- NH₂/NH-terminated a-Si₃N₄ (4.3 NH₂ nm⁻², 4.3 NH nm⁻²), etch step (*N)2(*NH)Si(OH) + H2O(g) + H2O(g) → (*N)2Si(OH)2···*NH2 + H2O(g) (H2O adding across the Si-N back bond (to *NH), with a second H2O as the proton's relay), at the reacting Si, whose initial neighbours O, N, N and N sit at 1.64, 1.71, 1.79 and 1.86 Å, lateral cell area 1.16 nm²: rev-vdW-DF2//r²SCAN+rVV10 (remark: not checked against measurements; one patch of a glass that a learned potential made; one site of one small amorphous model; the surface is metastable, as it has a lower form) simultaneous adsorption energy of both reactant molecules (below zero when bound) -1.32 eV
- OH-terminated α-cristobalite SiO₂(101) (4.9 single silanols/nm²), etch step (*NH)2(*O)SiF + HF(g) + NH3(g) → (*NH)(*O)SiF2···*NH2 + NH3(g) (HF adding across the Si-N back bond, with NH3 as the proton's relay; NH in place of two of the site's O neighbours), 1.63 nm² supercell: r²SCAN+rVV10 (remark: not checked against measurements; a proton is already shared or passed in the adsorbed state) joint adsorption energy of both molecules prior to reaction, with negative values for bound states -1.54 eV